## HfO$_{2}$-on-SiO$_{2}$ dielectric stack on the (001) surface of silicon, added Al atom (bonded to 1 O at 1.70 Å and 2 Si at 2.38 Å; 0.7 Å into the Si from the Si/SiO2 interface at the channel's upper face) at a Si dangling bond (backed by two Si and one O) with Al in place of the Si (charge 0; 0.7 Å into the Si from the Si/SiO2 interface at the channel's upper face) in a stack
HSE06 ΔSCF results
remark: atoms' shifts narrowly missed their lab check; one small model of the interface
core-level Al 2p binding energy (from the valence band maximum of Si, calibrated to one measured line): 73.23 eV

## TiN(001)/ZrO$_{2}$(010)/TiN(001) heterostructure with ZrO$_{2}$ in the monoclinic phase, added Al atom (bonded to 5 O at 1.78 to 1.97 Å; 2.4 Å into the monoclinic ZrO2(010) from the electrode's outer plane) at Al on N's site (2.4 Å into the monoclinic ZrO2(010) from the electrode's outer plane) in a stack
PBEsol ΔSCF on r2SCAN geometries results
remark: atoms' shifts narrowly missed their lab check; one small model of the interface; the stack has a lower, rebuilt form; includes a wider rearrangement of the stack; atoms move off their sites; the stack's own moments are left out; the oxide's binding energies are probably too high
core-level Al 2p binding energy (from the Fermi level, calibrated to one measured line): 75.13 eV